* ScZr$_2$Zn (Immm): DFT-r2SCAN real part of the relative permittivity at 633 nm -1.3, imaginary permittivity ε″ at 633 nm 23
* La$_4$Pt$_2$Au (I4$_1$/amd): DFT-r2SCAN real part of the relative permittivity at 633 nm -8.6, imaginary permittivity ε″ at 633 nm 12
* CaMg$_4$Sn$_5$ (P4/mmm): DFT-r2SCAN real part of the relative permittivity at 633 nm -17, imaginary permittivity ε″ at 633 nm 5.8
* La$_2$Au$_5$Al$_8$Si$_2$ (Cmmm): DFT-r2SCAN real part of the relative permittivity at 633 nm -2.9, imaginary permittivity ε″ at 633 nm 9.4
* Y$_4$Rh$_2$Zn (P4/mmm): DFT-r2SCAN real part of the relative permittivity at 633 nm -5.0, imaginary permittivity ε″ at 633 nm 10
* Gd$_2$CBr (P6$_3$/mmc): DFT-r2SCAN real part of the relative permittivity at 633 nm 4.9, imaginary permittivity ε″ at 633 nm 4.2
* ScMgCu2 (Fm-3m): DFT-r2SCAN real part of the relative permittivity at 633 nm -6.5, imaginary permittivity ε″ at 633 nm 5.3
* Sr$_2$Pt$_2$Cu (Immm): DFT-r2SCAN real part of the relative permittivity at 633 nm -0.67, imaginary permittivity ε″ at 633 nm 10